crystal & system & functional & remark & result \\
\hline
zirconium silicate model compound SiF$_3$-OZr(OH)$_3$ undergoing neutral Si–O hydrolysis in aqueous medium & model with 3 extra explicit waters, reacting associatively in pure water & ωB97M-V/SMD//B3LYP-D4 & this method missed its lab check; includes the metal's uptake of water; the metal may hold too few waters; forms with a further bridge, which can be much lower, were left out & ΔE(IM3, adduct) relative to separated reactants -98.8 kJ mol⁻¹; electronic energy change from the separated reactants to the fourth transition state (transfer of hydrogen) -87.6 kJ mol⁻¹; electronic energy of the adduct formed as the fourth intermediate, taking the reactants at infinite separation as zero -89.0 kJ mol⁻¹; electronic energy of the fifth saddle point (breaking of the silicon–oxygen bond) measured from the separated-reactant limit -72.1 kJ mol⁻¹; electronic energy of the post-reactive complex measured from the reactants at infinite separation -114.0 kJ mol⁻¹ \\
Sn silicate Sn-O scission by HF$_2$⁻ (SnF$_3$-OSi(OH)$_3$ cluster, aqueous phase) & 3 added explicit waters, c(etchant) = 1 mol/L, via initial addition of the new group to the metal & ωB97M-V/SMD//B3LYP-D4 & this method missed its lab check; includes the metal's uptake of water; the metal may hold too few waters; forms with a further bridge, which can be much lower, were left out & electronic reaction energy from the separated reactants to the third intermediate, bond whole, new non-water group on the metal -245.5 kJ mol⁻¹; E$_{el}$(TS4, Sn–O cleavage) − E$_{el}$(separated reactants) -192.8 kJ mol⁻¹; electronic energy of the post-reactive complex measured from the reactants at infinite separation -252.5 kJ mol⁻¹ \\